Computed values

trirutile ZnTa₂O₆, rhenium substituting for tantalum, 1 out of 8 by DD-RSH-CAM (remark: doubtful) -> calculated widest gap near the Fermi level 2.457 eV; vs experimental value: undoped ZnTa2O6 (Pbcn): band gap 4.36 eV
Mg4IrRhGe2 (P-6m2), (11-20) surface, 4.3 Å film by HSE06 -> work function 3.79 eV